Simulation summary

According to a learned potential, on a structure that the potential relaxed and DFT didn't, BeIrNi (space group I4mm, tetragonal) has a V_MLIP (MLIP-relaxed geometry, not DFT-relaxed) of 10.75 Å^3/atom, an E_f (MLIP energy and geometry, not DFT-relaxed) of -0.268 eV/atom and an energy relative to competing phases from a machine-learning potential, on a geometry optimized with the potential but not with DFT of 135 meV atom⁻¹.

According to a learned potential, on a structure that the potential relaxed and DFT didn't, ZrCdCa15Si7O32 (space group Pm, monoclinic) has a V_MLIP (MLIP-relaxed geometry, not DFT-relaxed) of 13.67 Å^3/atom, an E_f (MLIP energy and geometry, not DFT-relaxed) of -3.348 eV/atom and an energy relative to competing phases from a machine-learning potential, on a geometry optimized with the potential but not with DFT of 47 meV atom⁻¹.

According to a learned potential, on a structure that the potential relaxed and DFT didn't, CsSe2 (space group I4/mcm, tetragonal) has a V_MLIP (MLIP-relaxed geometry, not DFT-relaxed) of 34.93 Å^3/atom, an E_f (MLIP energy and geometry, not DFT-relaxed) of -0.695 eV/atom and an energy relative to competing phases from a machine-learning potential, on a geometry optimized with the potential but not with DFT of 153 meV atom⁻¹.

At the a learned potential, on a structure that the potential relaxed and DFT didn't level, CuNi5Te2 (space group I4/mmm, tetragonal) shows a V_MLIP (MLIP-relaxed geometry, not DFT-relaxed) of 15.69 Å^3/atom, an E_f (MLIP energy and geometry, not DFT-relaxed) of -0.084 eV/atom and an energy relative to competing phases from a machine-learning potential, on a geometry optimized with the potential but not with DFT of 67 meV atom⁻¹.